[HSE06+D3] InGaSeS (space group #160): calculated band gap = 1.69 eV
[HSEsol] MgZnO2 (space group #115): calculated band gap = 3.66 eV [experimental value: Mg0.5Zn0.5O (alloy): band gap 4.5 eV (film, metastable solid solution)]
[HSE06] Zn2InOF5 (space group #31): calculated band gap = 4.12 eV
[HSE06] MgIr2O4 (space group #227): calculated band gap = 2.92 eV
[HSE06] PbTi2O6 (space group C2/m): calculated band gap = 2.27 eV
[r2SCANh] CuV2O6 (space group #2): calculated band gap = 2.77 eV
[HSE06] Ba3Al2HfO8 (space group P-3m1): calculated band gap = 5.51 eV
[r2SCAN] MgMnNi4SnGe (space group #216): calculated band gap = 0.00 eV
[HSE06] Bi6SeO12 (space group #148): calculated band gap = 3.03 eV
[HSE06] Ba3Sn3Si2O13 (space group #189): calculated band gap = 4.04 eV
[HSE06] MgGaAlSiN4 (space group #82): calculated band gap = 4.50 eV
[HSE06] Ag3SbSe2S2 (space group #31): calculated band gap = 0.98 eV
[r2SCAN] Cs2KCuSiTe4 (space group #19): calculated band gap = 1.46 eV
[HSE06] Al4O3(AsO4)2 (space group #2): calculated band gap = 4.76 eV
[r2SCAN] CoNiBe2 (space group #26): calculated band gap = 0.00 eV
[r2SCAN] zincblende ZnS (space group #216): calculated band gap = 2.70 eV [experimental value: band gap 3.6 eV (sphalerite, at Γ)]